Calculated properties

We ran PBEsol on monoclinic (P21/c) ZrO2 with Fe on 12.5% of the cation sites and compensating vacancies on 3.12% of the O sites (stress-free, one quasi-random Zr28Fe4O62 cell) (remark: not checked against measurements) and found that its computed energy band gap (counting any defect levels) is 0.86 eV. When 2L In₂S₃ (α-In₂Se₃ type, fourfold sides inward, AcBbA BcCaB) (site letters run upward through the stack, cations lowercase and anions uppercase) is calculated with optB86b-vdW (remark: not checked against measurements; a layer's own planes slip at some shifts, so it may keep its form only by symmetry), the computed energy band gap is 0.94 eV. We ran HSE06 on r2SCAN+rVV10 geometries on planar-constrained hexagonal h-Al₀.₆₇Sc₀.₃₃N with 16.7% of the cations replaced by Gd (zero stress, one Al₂₄Sc₁₆Gd₈N₄₈ special quasirandom structure (SQS)) (remark: this method missed its lab check; 4f levels left out) and found that its computed energy band gap (counting any defect levels) is 1.95 eV. We ran PBEsol on wurtzite GaN with 16.7% Gd on the cation sublattice ((0001)-oriented film at +3% biaxial strain, single Ga₄₀Gd₈N₄₈ special quasirandom structure) (remark: the same calculation in HSE06 missed its lab check; 4f levels left out) and found that its computed energy band gap (counting any defect levels) is 1.43 eV. When wz-AlN with Sc on 16.7% of all cation sites, added plane by plane to adjacent (0001) layers (free of stress, Al₄₀Sc₈N₄₈ per cell, coherent 180° polarization switching through the hexagonal layered form) is calculated with HSE06 on r2SCAN+rVV10 geometries, the computed energy band gap (at the transition state) is 4.02 eV. When rutile TiO2 with 5 Ge for Ti in 8 formula units (one quasi-random cell, stress-free, space group Immm) is calculated with PBEsol (remark: not checked against measurements), the computed energy band gap is 1.61 eV. We ran HSE06 on r2SCAN+rVV10 geometries on ZrO₂ (polar orthorhombic Pca2₁) doped with Ca on 3.12% of the cation sublattice and charge-balanced by vacancies on 1.56% of O sites (in-plane lattice fixed to the polar phase's (111) plane at 0% biaxial strain, most stable orientation of this phase, one Zr₃₁CaO₆₃ special quasirandom structure) (remark: not checked against measurements) and found that its computed energy band gap (counting any defect levels) is 5.02 eV. When La,Ga-codoped polar orthorhombic (Pca2_1) ZrO₂ with La on 3.12% and Ga on 3.12% of the cation sites and compensating vacancies on 1.56% of the O sites (zero stress, one Zr₃₀LaGaO₆₃ SQS supercell, coherent switching, oxygen moving across the cation planes, Pbcm pathway) is calculated with HSE06 on r2SCAN+rVV10 geometries, the computed energy band gap (at the transition state) is 5.00 eV.